[PBEsol on r2SCAN+rVV10 geometries] Ta/N co-substituted rutile TiO2 (1 Ti-site Ta and 1 O-site N per 8 f.u.), lowest arrangement found, stress-free, space group Cm, the ideal rutile cell's axes a ≤ b (remark: this method missed its lab check): optical permittivity along a = 7.36, optical permittivity along b = 7.36, optical permittivity along c = 8.55
[B3LYP-D4/C-PCM with 12 explicit outer waters] [In(C2O4)2(H2O)2]⁻ in aqueous solution, octahedral, singlet, ligand bound by 4 carboxyl O; ligand, in any protonation state: oxalate: mean bond length from In to the ligand's carboxyl O = 2.186 Å, mean bond length from In to water = 2.192 Å, number of hydrogen bonds donated to the outer waters = 4, number of hydrogen bonds accepted from the outer waters = 8
[r2SCAN+rVV10] amorphous fluorinated silicon oxide (SiOF) with 7 at.% fluorine (simulation cell Si36F8O68), reaction Si-F + NH3 → Si-NH2 + HF of one molecule with one Si-F bond, at one 1.58 Å bond picked as typical, with the attacked Si bonded to F at 1.58, O at 1.60, O at 1.62 and O at 1.62 Å, and the leaving F to 1 Si, with the molecule beside it, before it reacts (remark: the glass is a bond-switching model): Bader charge of the attacked Si = 3.28 e, Bader charge of the leaving F = -0.84 e, Bader charge of the molecule's N = -1.17 e, Bader charge of the transferred H = 0.40 e
[LDA] monoclinic (P21/c) HfO2, clamped to the polar phase's (101) plane at -1% biaxial strain, in its own lowest orientation (remark: not checked against measurements; the monoclinic phase is strongly distorted): mean optical permittivity = 4.96
[r²SCAN] Ta at the Σ5 (210)[001] symmetric tilt grain boundary in fcc Ir, substituting for Ir, 3.03 solute atoms per nm²: shortest Ta-Ir distance = 2.61 Å, Bader charge of the Ta solute = 1.76 e, expansion normal to the boundary, relative to the clean one = 0.04 Å
[HSE] ScAuAl in P-62c, r2SCAN structure: ballistic conductance per area (across the (0001) plane) = 0.323 ×10¹⁵ S/m², ballistic conductance per area (across the (10-10) plane) = 0.189 ×10¹⁵ S/m², ballistic conductance per area (across the (11-20) plane) = 0.182 ×10¹⁵ S/m², ballistic conductance per area (across the (10-11) plane) = 0.289 ×10¹⁵ S/m²
[r2SCAN + Boltzmann transport with a constant mean free path] SrCu in P63/mmc, r2SCAN structure (remark: this method missed its lab check; without dispersion, so weakly bound layers or chains may lie too far apart; the bands' parts of the mean Hall coefficient nearly cancel, so unequal scattering could change even its sign): ordinary weak-field Hall coefficient at 295 K (negative if electron-like) (field along a) = -4.51 ×10⁻¹⁰ m³/C, ordinary weak-field Hall coefficient at 295 K (negative if electron-like) (field along c) = 3.52 ×10⁻¹⁰ m³/C, ordinary weak-field Hall coefficient at 295 K (negative if electron-like) (averaged over directions) = -1.83 ×10⁻¹⁰ m³/C
[RPBE//r2SCAN+rVV10] clean copper (111) surface, reaction IiPr → C9H15N2* + H* (by C-H scission; IiPr = 1,3-diisopropylimidazol-2-ylidene), 1.48 nm² cell (remark: r2SCAN+rVV10 missed its lab check on barriers): activation barrier (from the adsorbed state) = 1.80 eV, transition-state energy (relative to the separated reactants) = 1.49 eV
[harmonic transition-state theory on r2SCAN+rVV10//rev-vdW-DF2] bond-breaking step that turns adsorbed CH3N(CH)CH2 into adsorbed CH3N(CH)CH plus hydrogen adatom on Al/Rh-terminated RhAl(110) (remark: the same calculation in rev-vdW-DF2 missed its lab check on barriers): log10 of the forward rate constant in s⁻¹ (200 °C) = 5.9, log10 of the forward rate constant in s⁻¹ (300 °C) = 7.1, log10 of the forward rate constant in s⁻¹ (400 °C) = 7.9, log10 of the backward rate constant in s⁻¹ (300 °C, per site at unit coverages) = 8.4
[ωB97M-V//ωB97X-D3(BJ)] gas-phase oxidative addition Rh(C2H4)Cp + HI → RhH(C2H4)CpI (remark: this method missed its lab check on transition metals' reaction enthalpies): reaction enthalpy at 298 K = -172.6 kJ/mol, Gibbs energy of reaction at 100 °C and 1 bar = -117.1 kJ/mol, Gibbs energy of reaction at 200 °C and 1 bar = -101.8 kJ/mol, Gibbs energy of reaction at 300 °C and 1 bar = -86.6 kJ/mol, Gibbs energy of reaction at 400 °C and 1 bar = -71.3 kJ/mol
[r2SCAN+rVV10] wurtzite-type GaN with magnesium substituted on 25% and titanium on 25% of the cation sites, stress-free, one quasi-random Ga24Mg12Ti12N48 cell: effective coordination number of Ga = 3.9, mean bond length of Ga = 1.950 Å, effective coordination number of Mg = 3.9, mean bond length of Mg = 2.064 Å, effective coordination number of Ti = 3.9, mean bond length of Ti = 1.918 Å
[r²SCAN] InGaZnO4 in the amorphous state, Zn atom (bonded to 5 O; 2.62 Å from the defect) at interstitial H (charge -1; as a hydroxyl; nearest metals Zn at 2.5 Å, Zn at 2.6 Å, In at 2.6 Å, In at 2.8 Å and Ga at 2.9 Å) (remark: not checked against measurements; a learned potential made the glass; metals trap two of the electrons, and in HSE06 such forms are almost never as stable as charge +1; includes a lasting rearrangement of the glass; without the cell's charged background, about 0.2 eV higher per unit of positive charge; with the core hole its sign may differ): initial-state Zn 1s binding-energy shift (relative to its element's mean in the defect-free film) = -0.41 eV, initial-state Zn 1s binding-energy shift (relative to the same atom without the defect) = -0.58 eV
[LAK on r2SCAN+rVV10 geometries] 2H-MoSe2 (P63/mmc) with N on 6.25% of the Se sites (2.0×10²¹ cm⁻³), bulk layered crystal, periodic array of neutral dopants, at the undoped r2SCAN+rVV10 lattice, no spin-orbit coupling (remark: not checked against measurements; its carriers are neither clearly free nor bound): shift of the conduction band edge on doping (aligned at the host's cores) = 0.139 eV, spectral weight kept by the conduction band edge = 82 %, share of the conduction band edge on N = 0.5 %
[ωB97M-V//ωB97X-D3(BJ)] the gas-phase dissociation RuCl2(CO)4⁻ (in loosely held pieces) → RuCl(CO)4 + Cl⁻ (remark: not checked against measurements): dissociation energy at 0 K = 1.30 eV
[HSE06 on r2SCAN geometries] GaAs in F-43m, intrinsic SF on (111), under 3% tensile strain along the plane's normal, counting the work against that constant stress: step in an electron's potential energy across the fault (going towards the cation face) = 0.004 eV
[LDA on r2SCAN+rVV10 geometries] (001)-oriented polar orthorhombic Hf0.5Zr0.5O2 (space group Pca2_1) between short-circuited (110)-oriented molybdenum electrodes, 8 cation planes thick, ordered alloy, bcc Mo strained to fit the film, single domain, polarization counted from cubic fluorite, with Si in place of all the outermost cations at its top interface, polarized toward the top interface (remark: the same calculation in HSE06 missed its lab check; an interface reacted): electron barrier (interface that the polarization points away from) = 1.23 eV, electron barrier (interface that the polarization points toward) = 0.61 eV, hole barrier (interface that the polarization points away from) = 2.74 eV, hole barrier (interface that the polarization points toward) = 3.36 eV
[ωB97X-D3(BJ)] gaseous MoBr2(CO)3⁻, doublet, anion of: dibromotricarbonylmolybdenum: largest Br-Mo-C angle = 176 degrees, smallest C-Mo-C angle = 81 degrees, largest C-Mo-C angle = 92 degrees
[B2GP-PLYP-D3(BJ)//ωB97X-D3(BJ)] gas-phase dissociative electron attachment e⁻ + Te(OH)(OMe) → Te(OMe)⁻ + OH (remark: not checked against measurements): thermochemical threshold energy at 0 K = 1.00 eV
[ωB97M-V//ωB97X-D3(BJ)] the gas-phase dissociative electron attachment e⁻ + Si(CH2Ph)(OMe)3 → Si(OMe)3 + CH2Ph⁻ (remark: not checked against measurements): thermochemical threshold energy at 0 K = 2.87 eV
[ωB97M-V/SMD//B3LYP-D4] Si-Si scission by H2O(l) (Si model cluster: SiHF2-SiH3), 3 further explicit waters, in pure water, associative path (remark: this method missed its lab check): electronic energy of the reactant complex relative to the separated reactants = -26.1 kJ/mol, electronic energy of the first transition state relative to the separated reactants (Si-O forms and 2 H transfers) = 1.5 kJ/mol, electronic energy of the intermediate relative to the separated reactants (adduct) = -27.4 kJ/mol, electronic energy of the second transition state relative to the separated reactants (Si-Si breaks and 3 H transfers) = 41.5 kJ/mol, electronic energy of the product complex relative to the separated reactants = -141.0 kJ/mol
[r2SCAN with semicore states] amorphous indium gallium oxide with an atomic In:Ga ratio of 3:1, O atom (bonded to 3 In and 1 Ga at 1.86 to 2.26 Å), defect-free, quenched sample 2 (remark: such values missed their lab check; a learned potential made the glass): quadrupole coupling C_Q of ¹⁷O = -2.29 MHz
[HSE] self-trapped-hole peroxide state (q = +2) in a-In-Ga-Zn-O with In:Ga:Zn = 2:1:2, on atoms within a few Å of an O site at the top of the valence band, originally bonded to Ga at 1.90 Å, Zn at 1.94 Å, Zn at 2.04 Å, In at 2.11 Å (remark: a learned potential made the glass; not checked against measurements, and a related check on crystals missed; a single hole may be bound too weakly; one site in one model; includes a lasting rearrangement of the glass): effective correlation energy U = -0.58 eV
[r2SCAN+rVV10] hydrogenated amorphous silicon carbonitride (SiCN:H) with 21% H (modelled as Si46N32C26H28), reaction Si-C + H2O → Si-OH + H-C of one molecule with one Si-C bond, at one 2.08 Å bond picked as typical, with the attacked Si bonded to 1 H, 1 N and 2 C, and the leaving C to 1 H and 3 Si at angles of 93°, 120° and 138° to the bond (remark: this method missed its lab check on reaction energies; the glass is a bond-switching model; other bonds change too; this glass's gap and easiest reactions may be those of defects): reaction energy (from the free gas and the empty glass, negative if favourable) = -1.11 eV
[HSE06 ΔSCF on r2SCAN+rVV10 geometries] amorphous SiO2 with 4.1 OH groups/nm², C atom (in C4H11OSi; bonded to 2 H, O and C) of the adsorbed product of the step O-H* + SiMe3(OEt) → O-SiMe2(OEt)* + CH4, coverage 0.69 per nm² (remark: not checked against measurements; one small patch, and a learned potential made the glass; the surface is metastable, as it has a lower form; the product may have lower forms): core-level C 1s binding-energy shift (relative to C bonded to 2 H, O and C in gaseous SiMe3(OEt)) = 0.04 eV